amorphous Si$_{3}$N$_{4}$ with 4.3 NH$_{2}$ and 4.3 NH per 100 Å² of surface, tetrakis(dimethylamido)hafnium adsorbed on a full inhibitor layer of butyltrihydroxysilane (bound by Si(nBu)(OH)3 + NH2* → SiC4H11O3* + NH3; 3.4 per nm²), less one molecule per cell,, 1.16 nm² supercell
functional: transition-state theory on optB88-vdW//r2SCAN+rVV10
remark: not checked against measurements; one patch of a glass that a learned potential made; the reference layer relaxed to a lower form; the slab has a lower form; with estimated vibrations
Arrhenius activation energy E$_{a}$,des for desorption of the intact molecule, T = 250 °C: 1.55 eV
log10 of the molecular desorption rate constant in s⁻¹ at 150 °C: 0.6
log10 of the molecular desorption rate constant in s⁻¹ at 250 °C: 4.1
log10 of the molecular desorption rate constant in s⁻¹ at 350 °C: 6.5

amorphous SiO2 with 4.1 OH per nm², tris(acetylacetonato)ruthenium adsorbed on a full inhibitor layer of bis(dimethylamino)dimethylsilane (bound by SiMe2(NMe2)2 + H* → SiC4H12N* + C2H7N; 2.1 per nm²), less one molecule per cell,, 1.45 nm² cell
functional: transition-state theory on r2SCAN+rVV10
remark: not checked against measurements; one patch of a glass that a learned potential made; the reference layer relaxed to a lower form; the slab has a lower form; with estimated vibrations
Arrhenius activation energy E$_{a}$,des for desorption of the intact molecule, T = 250 °C: 1.10 eV
log10 of the desorption prefactor of the molecularly adsorbed species in s⁻¹ at 250 °C: 19.3
log10 of the molecular desorption rate constant in s⁻¹ at 150 °C: 6.1
log10 of the molecular desorption rate constant in s⁻¹ at 250 °C: 8.7
log10 of the molecular desorption rate constant in s⁻¹ at 350 °C: 10.4

bare W(110) slab, MoCl5 adsorbed on a full inhibitor layer of (dimethylamino)dimethyl(octyl)silane (bound by SiMe2(nOct)(NMe2) → SiC11H26N* + CH3*; 1.3 per nm²), less one molecule per cell,, 1.48 nm² supercell
functional: transition-state theory on optB88-vdW//r2SCAN+rVV10
remark: not checked against measurements; the inhibitors move aside, over an unknown barrier; with estimated vibrations
Arrhenius activation energy E$_{a}$,des for desorption of the intact molecule, T = 400 °C: 6.31 eV
log10 of the molecular desorption rate constant in s⁻¹ at 250 °C: -42.2
log10 of the molecular desorption rate constant in s⁻¹ at 400 °C: -28.6
log10 of the molecular desorption rate constant in s⁻¹ at 550 °C: -20.0

a-Al$_{2}$O$_{3}$ (7.2 OH/nm²), bis(cyclopentadienyl)dihydridomolybdenum adsorbed on a full inhibitor layer of aniline (bound by aniline + OH* → C6H6N* + H2O; 4.5 per nm²), less one molecule per cell,, 1.11 nm² supercell
functional: transition-state theory on HSE06-D3(BJ)//r2SCAN+rVV10
remark: not checked against measurements; one patch of a glass that a learned potential made; the slab has a lower form; with estimated vibrations
Arrhenius activation energy E$_{a}$,des for desorption of the intact molecule, T = 250 °C: 0.65 eV
log10 of the molecular desorption rate constant in s⁻¹ at 150 °C: 9.3
log10 of the molecular desorption rate constant in s⁻¹ at 250 °C: 10.8
log10 of the molecular desorption rate constant in s⁻¹ at 350 °C: 11.8

bare Mo(110) slab, tetrakis(ethylmethylamido)hafnium adsorbed, 1.12 nm² supercell
functional: transition-state theory on optB88-vdW//r2SCAN+rVV10
remark: not checked against measurements; crowded by its periodic images
Arrhenius activation energy E$_{a}$,des for desorption of the intact molecule, T = 250 °C: 3.23 eV
log10 of the molecular desorption rate constant in s⁻¹ at 150 °C: -15.5
log10 of the molecular desorption rate constant in s⁻¹ at 250 °C: -8.1
log10 of the molecular desorption rate constant in s⁻¹ at 350 °C: -3.1
log10 of the molecular desorption rate constant in s⁻¹ at 450 °C: 0.5

bare Ru(0001) slab, tricarbonyl(trimethylenemethane)ruthenium adsorbed on a full inhibitor layer of aniline (bound by aniline → C6H6N* + ½ H2; 1.9 per nm²), 1.57 nm² supercell
functional: transition-state theory on optB88-vdW//r2SCAN+rVV10
remark: not checked against measurements; with estimated vibrations
Arrhenius activation energy E$_{a}$,des for desorption of the intact molecule, T = 250 °C: 3.21 eV
log10 of the molecular desorption rate constant in s⁻¹ at 150 °C: -20.1
log10 of the molecular desorption rate constant in s⁻¹ at 250 °C: -12.7
log10 of the molecular desorption rate constant in s⁻¹ at 350 °C: -7.8

a-HfO$_{2}$ (6.7 OH/nm²), dimethylbis(methylcyclopentadienyl)hafnium adsorbed on a full inhibitor layer of butanethiol (bound by BuSH + OH* → C4H9S* + H2O; 3.3 per nm²), less one molecule per cell,, 1.19 nm² supercell
functional: transition-state theory on HSE06-D3(BJ)//r2SCAN+rVV10
remark: not checked against measurements; one patch of a glass that a learned potential made; with estimated vibrations
Arrhenius activation energy E$_{a}$,des for desorption of the intact molecule, T = 250 °C: 0.88 eV
log10 of the molecular desorption rate constant in s⁻¹ at 150 °C: 7.9
log10 of the molecular desorption rate constant in s⁻¹ at 250 °C: 9.9
log10 of the molecular desorption rate constant in s⁻¹ at 350 °C: 11.3